Calculated properties

- SiH4 adsorbed on α-quartz SiO2(10-10) with 7.6 vicinal silanols per nm², coverage 0.76 per nm², intact: ωB97M-V//r²SCAN+rVV10 (remark: the same calculation in r2SCAN+rVV10 missed its lab check) E_ad (negative values indicate attraction to the surface) -0.24 eV
- AlMe3 adsorbed on amorphous Al2O3 with 7.2 F per nm², coverage 0.90 per nm², intact: HSE06-D3//r²SCAN+rVV10 (remark: not checked against measurements; partly dissociated, with a bond stretched by over 18%; one small patch, and a learned potential made the glass; counts from the monomer, though the vapour can be largely dimers; the surface is metastable, as it has a lower form; at best metastable, as a reacted form is lower in r2SCAN+rVV10; a bond of the surface opens) E_ad (negative values indicate attraction to the surface) -1.47 eV
- SiMe3(NHSiMe3) adsorbed on bare monoclinic HfO2(-111), coverage 0.76 per nm², intact: ωB97M-V//r²SCAN+rVV10 (remark: not checked against measurements; at best metastable, as a reacted form is lower in r2SCAN+rVV10) E_ad (negative values indicate attraction to the surface) -1.65 eV